According to DFT (PBE), TiSi2O6 (space group C2) has a theoretical Eg of 4.1 eV.

When unstrained HfTiO4 (Pbcn) is measured, the density is 7.21 g/cm³. According to DFT (PBEsol), hafnium titanate (HfTiO4) (space group C2/m) ([010] axis strained uniaxially by -1.5%) has a lattice constant a of 10.85 angstrom, a lattice constant b of 3.820 angstrom, a unit cell dimension c of 7.749 angstrom, a theoretical density of 6.433 g/cm^3, an avg. NN distance rNN of 1.958 angstrom and a minimum distance from Hf to its nearest neighbors of 1.993 angstrom.

As measured, ZnSe (cubic, F-43m) has an electron mass of 0.16 m_e. At the WC level, wurtzite zinc selenide shows a CBM effective mass of 0.08 m0.

According to HSE06@PBE, Pb5CdS6 (space group Cmm2) (fixed CdSn5S6 cell) has a theoretical Eg of 0.5 eV.

According to PBE+D3(BJ), W3MoS3Se5 (space group P3m1) (-3.6% biaxial strain in the (0001) plane) has a lattice strain Δd/d0 of the (0001) planes of 1.358 %.

According to DFT-LDA, W2NbSi6 (space group C222) ([100] axis strained uniaxially by +2%) has a density of electronic states g(E) within roughly 0.2 eV on either side of the Fermi level of 0.249 states/eV per atom.

According to DFT (PBEsol), barium diselenide (BaSe2) (space group I4/mmm) (remark: doubtful: it relaxed to a cell whose proportions differ from the given one's by over 8%; without LO-TO splitting) has an ω_max(Γ) of 271 cm-1.

According to PET-OMAD-S+D3(BJ) (machine-learned potential), a two-dimensional crystal of BiLiCl4 (in-plane strain: -1.5%, biaxial) has a strain energy of 1.663 meV/atom and a mean in-plane stress (σxx + σyy)/2 (negative in compression) of -0.441 N/m.

At the DFT (PBEsol) level, Ag2Ba3 (space group R-3) shows a mean atomic volume of 39 Å^3/atom.

According to rev-vdW-DF2, Hf2InLiO6 (space group Pmm2) has a CBM effective mass of 0.53 m0.

At the DFT (PBEsol) level, Pb2TlIr2 (space group P-3m1) ([0001] axis strained uniaxially by -1.2%) shows a density of states at the Fermi level of 0.337 states/eV per atom, a strain energy of 0.757 meV/atom and a σ (uniaxial, tension positive) of -0.961 GPa.

At the DFT (PBEsol) level, NbVO4 (space group Cmmm) ((010) biaxial strain, ε = +1%) shows a distance from V to its farthest first-shell neighbor of 1.981 angstrom and a lattice strain Δd/d0 of the (010) planes of -0.470 %.

At the DFT (PBEsol) level, WCd2C2 (space group Imm2) shows a mean atomic volume of 18 Å^3/atom.

According to r2SCAN+rVV10, Sn2S2SeTe (space group P3m1) has a density of electronic states g(E) within roughly 0.2 eV on either side of the Fermi level of 0.208 states/eV per atom.

According to HSE03, ZrSn3S8 (space group R-3m) (+1.6% uniaxial strain along [0001]) has a theoretical Eg of 1.3 eV.

According to DFT (PBE), ZnCd4Se4Te (space group R3m) has a Voigt–Reuss–Hill shear modulus of 15.19 GPa, a Young's modulus E in the Hill approximation of 40.84 GPa, an elastic tensor component C11 of 66.22 GPa, an elastic tensor component C12 of 32.85 GPa, an elastic tensor component C13 of 29.80 GPa and an elastic tensor component C33 of 77.25 GPa.